1. V₄O₅F₇ (P1): r2SCAN+U [110]-direction electron mass 0.81 m₀
2. CaGeN₂ (Pna2₁): DFT-r2SCAN electron effective mass along a 0.30 m₀, m_e*[001] 0.33 m₀, electron effective mass along b 0.39 m₀
3. Na₂CuPS₄ (I-4): DFT-r2SCAN m_e* (∥ ab) 3.7 m₀, m_e*[001] 1.2 m₀
4. Tb₄OsCl₄ (terbium osmium chloride) (C2/c): r2SCAN+rVV10 electron mass 4° off the ab-plane normal 1.2 m₀, electron effective mass at 4° from the a axis 4.6 m₀, electron effective mass along b 8.9 m₀
5. Ag4NiF6 (P4/mnc): r2SCAN+U m_e* (∥ ab) 0.48 m₀, m_e*[001] 0.45 m₀
6. Cu(O₂)(SeO₃) (P2₁/c): DFT-r2SCAN effective mass m_n* for electrons 9° away from [101] 3.7 m₀, effective mass m_n* for electrons 6° away from [10−1] 7.0 m₀, electron effective mass along b 7.9 m₀
7. C₁₀H₁₂N₂O₄Zn (P2/c): r2SCAN+rVV10 m_e* (9° from [001]) 3.1 m₀, electron effective mass along b 5.0 m₀, conduction-band effective mass 9° off the bc-plane normal 34 m₀
8. NaLaIn₂Cl₆ (sodium lanthanum indium chloride) (R3): r2SCAN+rVV10 m_e* (∥ ab) 12 m₀, m_e*[001] 5.5 m₀
9. Cs₂H₂SiP₄O₁₄ (P-1): DFT-r2SCAN effective mass m_n* for electrons 4° away from [1−10] 0.50 m₀, effective mass m_n* for electrons 19° away from [110] 0.52 m₀, m_e* (8° from [001]) 0.54 m₀
10. CsRb₂YBr₆ (cesium rubidium yttrium bromide) (P2₁/c): r2SCAN+rVV10 electron effective mass along b 2.8 m₀, electron effective mass at 10° from the a axis 3.7 m₀, electron mass 10° off the ab-plane normal 4.0 m₀
11. GeTa(PO₄)₃ (R3c): DFT-r2SCAN m_e* (∥ ab) 3.2 m₀, m_e*[001] 3.0 m₀
12. Cs₂In₂Bi₂O (cesium indium bismuth oxide) (C2/m): r2SCAN+rVV10 electron effective mass along b 0.12 m₀, electron effective mass at 15° from the a axis 0.57 m₀, electron mass 15° off the ab-plane normal 1.1 m₀
13. RbPBr3 (P-1): r2SCAN+rVV10 electron effective mass m_e* (9° off the b-axis) 0.67 m₀, effective mass m_n* for electrons 17° away from [101] 1.2 m₀, electron effective mass at 19° from the a axis 4.3 m₀
14. α-magnesium dihydride: DFT-r2SCAN m_e* (∥ ab) 0.52 m₀, m_e*[001] 0.50 m₀
15. MnSbO₄ (Cmmm): r2SCAN+U+rVV10 m_e*[001] 2.9 m₀, electron effective mass along a 24 m₀, electron effective mass along b 24 m₀
16. CsSr₂Br₅ (cesium strontium bromide) (Immm): r2SCAN+rVV10 electron effective mass along a 0.47 m₀, electron effective mass along b 0.61 m₀, m_e*[001] 0.65 m₀